Simulation summary

2H-copper(I) ferrite by r²SCAN+U => lattice mismatch strain on Co(0001) (best symmetry-preserving match) 6.1 %